With DFT-PBEsol, we obtain for cubic CoFeMnSi (space group No. 216) a B_0 of 257 GPa.
Calculations on Mg2HgGe (space group Fm-3m) with DFT (LDA) yield a B_0 of 65 GPa.
With PET-MAD-S 1.6 (machine-learned potential), we obtain for trigonal Mo7NbC4 (space group No. 156) a B_0 of 253 GPa.
With SevenNet-0 (machine-learned potential), we obtain for orthorhombic ordered Nb0.5Ta0.5Al (space group No. 65) a B_0 of 189 GPa.
With MACE-MPA-0 (machine-learned potential), we obtain for cubic Rh6Gd2BC (space group No. 225) a B_0 of 180 GPa.
With MACE-MPA-0+D3(BJ) (machine-learned potential), we obtain for trigonal Ga2InTeSe2 (space group No. 156) a B_0 of 29 GPa.
With PET-OMAD-S (machine-learned potential), we obtain for Ba4Zn (space group I4/mmm) a B_0 of 10 GPa.
Calculations on trigonal IrLiCs2Br6 (space group No. 164) with PET-OMat-S (machine-learned potential) yield a B_0 of 8 GPa.